Calculated properties

* SrGaF6 (Fm-3m): DFT-r2SCAN nearest-neighbour bond length d(Ga–F) 1.88 Å, nearest-neighbour bond length d(Sr–F) 2.41 Å
* La4RhSn (P21/m): DFT-r2SCAN tin 5s occupation number per atom 1.4, Sn 5s-band center vs. EF (occupied states) -7.01 eV, tin 5p occupation number per atom 3.0, Sn 5p-band center vs. EF (occupied states) -1.64 eV
* Fe4P3 (C2/m): DFT-r2SCAN formation energy per atom -0.33 eV/atom
* Li2MgGeCl6 (R3): r²SCAN + spin-orbit coupling spin splitting of the valence band 5 meV, spin splitting ΔCB 9 meV, k-linear conduction-band spin-splitting coefficient 0.08 eV Å
* Rb2CeSc2Se6 (C2/m): r²SCAN+rVV10 energy above the hull (EAH) 21 meV per atom, atomisation energy per atom 4.65 eV/atom, density 4.33 g/cm³
* Sc2ZrZn3 (P4/mmm): DFT-r2SCAN net magnetization 0.058 T, degree of spin polarisation at the Fermi energy 6 %
* InW3Te3 (P63/m): r²SCAN+rVV10 Te 5s-band center vs. EF (occupied states) -12.17 eV, tellurium 5p occupation number per atom 4.3, Te 5p-band center vs. EF (occupied states) -3.78 eV
* tetragonal BaGd2Mn2O7 (P42/mnm): r²SCAN+U formation energy per atom -3.00 eV/atom
* ZnGa2Te2Se2 (P1): r²SCAN+rVV10 shifted to the HSE06 gap theoretical E_onset − Eg 0.13 eV, photon energy at which the direct absorption coefficient reaches 10 μm⁻¹ 2.84 eV, 589 nm absorption coefficient due to k-conserving transitions 0.17 per μm, ideal solar cell efficiency η (thickness L = 0.5 μm, direct absorption) 17.3 %
* Ca4PbSn (P4/mmm): DFT-r2SCAN average Ca Bader charge 1.35 e, average Pb Bader charge -2.69 e, average Sn Bader charge -2.71 e
* Cs3U3NpS8 (R-3m): r²SCAN+rVV10 mean atoms-in-molecules (AIM) basin volume for Cs 37.3 Å^3, mean atoms-in-molecules (AIM) basin volume for U 21.1 Å^3, mean atoms-in-molecules (AIM) basin volume for Np 21.0 Å^3, mean atoms-in-molecules (AIM) basin volume for S 32.5 Å^3
* RhPd2Pt6 (C2/m): DFT-r2SCAN magnetization M 0.49 μB/atom
* WNi2Rh6 (C2/m): DFT-r2SCAN formation energy per atom -0.09 eV/atom
* Zr5Zn (Cmmm): DFT-r2SCAN bulk resistivity times mean free path along the axis where the product is largest 19.1 ×10⁻¹⁶ Ω m²
* TaNb6Ir (Cmmm): DFT-r2SCAN tantalum 5d occupation number per atom 4.0, Ta 5d-band center vs. EF (occupied states) -1.74 eV, niobium 4d occupation number per atom 4.2, Nb 4d-band center vs. EF (occupied states) -1.93 eV, iridium 5d occupation number per atom 7.8, Ir 5d-band center vs. EF (occupied states) -3.50 eV
* CsRbGa2H8 (R-3m): DFT-r2SCAN magnitude of the Rb quadrupole coupling constant 7.55 MHz, highest nuclear quadrupole resonance frequency of rubidium 3.78 MHz, Vzz(Ga) 1.28 ×10²¹ V/m², asymmetry parameter of the electric field gradient at Ga 0.00, magnitude of the Ga quadrupole coupling constant 5.28 MHz, highest nuclear quadrupole resonance frequency of gallium 2.64 MHz
* Pd3Au12Zn (P4/mmm): DFT-r2SCAN density of states at the Fermi energy 0.33 per eV per atom
* Eu2O2(CO3) (Cmcm): DFT-r2SCAN hole effective mass along the c axis 2.8 m0, m*h,b 5.4 m0, hole effective mass along the a axis 6.5 m0
* CuCrF6 (R-3): r²SCAN+U net magnetization 0.13 T
* Ag2In2Se3S (C2): r²SCAN+rVV10 shear modulus of elasticity 13.0 GPa, tensile modulus 34.9 GPa, lateral contraction ratio ν 0.34, density 5.61 g/cm³, bulk modulus of elasticity 34.0 GPa, universal anisotropy 1.9
* PbBiF7 (P21): DFT-r2SCAN volume per atom 16.4 Å3/atom
* Sc2ZrZn8 (Immm): DFT-r2SCAN interband part of Im ε(ω) at a photon energy of 3 eV 13, interband part of Im ε(ω) at a photon energy of 5 eV 11
* Y4IrAg (F-43m): DFT-r2SCAN shear modulus of elasticity 24.7 GPa, tensile modulus 65.8 GPa, lateral contraction ratio ν 0.33, density 7.05 g/cm³, bulk modulus of elasticity 64.4 GPa, universal anisotropy 0.05
* CsNbF6 (R-3): DFT-r2SCAN shear modulus of elasticity 7.0 GPa, tensile modulus 18.0 GPa, lateral contraction ratio ν 0.29, density 3.89 g/cm³, bulk modulus of elasticity 14.3 GPa, universal anisotropy 3.1
* Co3Ni4Ir (C2/m): DFT-r2SCAN theoretical bandgap energy 0.00 eV
* Sc5NiGa4 (P4/mmm): DFT-r2SCAN interband part of Im ε(ω) at a photon energy of 3 eV 17, interband part of Im ε(ω) at a photon energy of 5 eV 8.5
* Pd2NiGa (Fm-3m): DFT-r2SCAN average Pd Bader charge -0.42 e, average Ni Bader charge 0.19 e, average Ga Bader charge 0.65 e
* LaNiRhIn (Pmma): DFT-r2SCAN (remark: metallic, and in good metals electrons carry most of the heat) Pugh's ratio B/G 3.24, longitudinal acoustic velocity 3.72 km/s, vt 1.74 km/s, Debye-averaged speed of sound 1.96 km/s, θ_Debye 214 K, theoretical minimum κL 0.54 W/mK
* Ca2Ir2GaAl3 (Cm): DFT-r2SCAN volume per atom 19.9 Å3/atom
* La2PuO6 (Immm): DFT-r2SCAN theoretical bandgap energy 0.38 eV
* Fe2RhPt3 (Cmmm): DFT-r2SCAN elastic modulus c11 307 GPa, elastic modulus c12 183 GPa, elastic modulus c13 187 GPa, elastic modulus c22 305 GPa, elastic modulus c23 189 GPa, elastic modulus c33 324 GPa
* LaSn2Te4 (Cmcm): r²SCAN+rVV10 La 5d contribution to N(EF) in states per eV per La atom 0.27, La 4f contribution to N(EF) in states per eV per La atom 0.094, Sn 5s contribution to N(EF) in states per eV per Sn atom 0.32, Sn 5p contribution to N(EF) in states per eV per Sn atom 0.13, Te 5s contribution to N(EF) in states per eV per Te atom 0.012, Te 5p contribution to N(EF) in states per eV per Te atom 0.47